Relaxed structures from a DFT study of a free-standing 0.21 nm thick (110) film of PtAl2 (Fm-3m); 1 atomic layer

They can include metastable forms, forms that only their symmetry keeps from distorting, and reference structures, such as a clean host or a free molecule. Many lattices were held, and may come from another functional.

A film (2 Al and 1 Pt atoms), relaxed in PBEsol:
3
Lattice="4.172 0 0 0 5.9 0 0 0 15" pbc="T T F"
Al 0 1.516 7.5
Pt 2.086 2.95 7.5
Al 0 4.384 7.5

A film (2 Al and 1 Pt atoms), relaxed in r2SCAN:
3
Lattice="4.172 0 0 0 5.9 0 0 0 15" pbc="T T F"
Al 0 1.535 7.5
Pt 2.086 2.95 7.5
Al 0 4.365 7.5
